We ran SevenNet-0 (machine-learned potential) on Ti2NiAl3 (#194) and found that its modulus of rigidity (Hill average) is 58.45 GPa, its VRH Young's modulus is 154.2 GPa, its stiffness matrix element C11 is 221.5 GPa, its stiffness matrix element C12 is 106.2 GPa, its stiffness matrix element C13 is 100.5 GPa and its stiffness matrix element C33 is 219.0 GPa.
We ran rVV10 on TaW3Se7Te (#156) and found that its modulus of rigidity (Hill average) is 26.09 GPa, its VRH Young's modulus is 65.78 GPa, its stiffness matrix element C11 is 130.3 GPa, its stiffness matrix element C12 is 39.13 GPa, its stiffness matrix element C13 is 14.86 GPa and its stiffness matrix element C33 is 56.63 GPa.
When SrPb4Se5 (#71) is calculated with PET-OMat-S (machine-learned potential), the modulus of rigidity (Hill average) is 23.75 GPa, the VRH Young's modulus is 60.48 GPa, the polycrystalline Poisson's ratio ν (Hill average) is 0.273, the aggregate compressional wave velocity V_P is 3.257 km/s, the S-wave velocity of the polycrystalline material is 1.819 km/s and the Θ_D (elastic) is 193.3 K.
We ran MACE-MPA-0 (machine-learned potential) on MoNi2Si3 (#160) and found that its modulus of rigidity (Hill average) is 48.42 GPa, its VRH Young's modulus is 132.8 GPa, its stiffness matrix element C11 is 220.2 GPa, its stiffness matrix element C12 is 135.7 GPa, its stiffness matrix element C13 is 154.3 GPa and its stiffness matrix element C33 is 228.7 GPa.
When BeHg2ZnSeTe3 (#6) is calculated with DFT-r2SCAN, the modulus of rigidity (Hill average) is 20.54 GPa, the VRH Young's modulus is 53.94 GPa, the maximum zone-centre vibrational frequency of the computational cell is 480.6 1/cm, the E_mix (ref. Hg3ZnSeTe3 and Be3ZnSeTe3, both Pmm2) is 12.11 meV/atom, the polycrystalline Poisson's ratio ν (Hill average) is 0.313 and the aggregate compressional wave velocity V_P is 3.326 km/s.
When Bi3ScO6 (#148) is calculated with SevenNet-0 (machine-learned potential), the modulus of rigidity (Hill average) is 29.38 GPa, the VRH Young's modulus is 77.01 GPa, the stiffness matrix element C11 is 111.1 GPa, the stiffness matrix element C12 is 39.04 GPa, the stiffness matrix element C13 is 52.71 GPa and the stiffness matrix element C33 is 98.38 GPa.
We ran PET-MAD-S 1.6 (machine-learned potential) on Mg3Sc4Hf (#123) and found that its modulus of rigidity (Hill average) is 24.04 GPa, its VRH Young's modulus is 62.53 GPa, its stiffness matrix element C11 is 92.15 GPa, its stiffness matrix element C12 is 13.55 GPa, its stiffness matrix element C13 is 48.00 GPa and its stiffness matrix element C33 is 69.93 GPa.
We ran DFT-PBEsol on Ba4Mg4Si3Ge (#6) and found that its modulus of rigidity (Hill average) is 24.68 GPa, its VRH Young's modulus is 60.86 GPa, its maximum zone-centre vibrational frequency of the computational cell is 254.3 1/cm, its E_mix (ref. BaMgSi and BaMgGe, both Pnma) is 0.119 meV/atom, its polycrystalline Poisson's ratio ν (Hill average) is 0.233 and its aggregate compressional wave velocity V_P is 4.152 km/s.